{"formula": "substitutional H on an O site (H_O) in low-density amorphous InGaZnO4 (5.24 g/cm³)", "case": "defect charge -1, H bridging Zn and In at 1.72 and 1.99 Å respectively, H to nearest O 2.83 Å", "xc": "DFT (r2SCAN)", "remark": "a learned potential made the glass; this method's wavenumbers just missed their lab check", "largest harmonic wavenumber of the hydrogen vibrations [cm-1]": 1300, "H Bader charge [e]": -0.48}